Computed values

When cubic In2MgLi (F-43m) is calculated with PBEsol, the near-Fermi-level density of states (DOS, window half-width ≈ 0.2 eV) is 0.491 states/eV per atom and the Fermi-surface average of vF is 9.336 10⁵ m/s. We ran WC on trigonal Al2GaB3N6 (P3m1) and found that its effective mass of electrons is 0.59 m₀.